Computed values

vacuum-separated Hf$_{0.5}$Zr$_{0.5}$O$_{2}$ (001) slab containing 6 cation planes and constructed from the tetragonal structure (space group P42/nmc), indexing cell: 3.6 × 3.6 × 5.2 Å, cation order: alternating Hf/Zr planes, biaxial strain: -1.5%, adsorbates: none / r2SCAN+rVV10 (remark: not checked against measurements; the k-mesh can miss a band edge) / IP (average of both sides) 7.81 eV / E$_{vac}$ − E$_{CBM}$ averaged over both faces 3.60 eV / calculated band gap E$_{g}$ (counting any surface states) 4.21 eV
unsupported 6-cation-layer (100) slab cleaved from ferroelectric o-ZrO$_{2}$ (Pca21), polar along c, 1 × (2 N in place of 3 O) on each face of the 26 Å² cell / HSE06 on r2SCAN+rVV10 geometries (remark: not checked against measurements; the k-mesh can miss a band edge) / IP (surface with the higher vacuum level) 6.75 eV / E$_{vac}$ − E$_{VBM}$ at the surface with the lower E$_{vac}$ 6.71 eV / electron affinity (EA) at the higher-vacuum-level face 2.79 eV / electron affinity (E$_{vac}$ − E$_{C}$), lower-E$_{vac}$ surface 2.75 eV / calculated band gap E$_{g}$ (counting any surface states) 3.96 eV
unsupported 4-cation-layer (010) slab cleaved from ferroelectric o-HfO$_{2}$ (Pca21), in-plane variable-cell relaxation, area A taken as cut, bare surfaces, polar axis ∥ [001] / HSE06 on r2SCAN+rVV10 geometries (remark: not checked against measurements; the k-mesh can miss a band edge) / IP (average of both sides) 8.24 eV / E$_{vac}$ − E$_{CBM}$ averaged over both faces 2.91 eV / calculated band gap E$_{g}$ (counting any surface states) 5.33 eV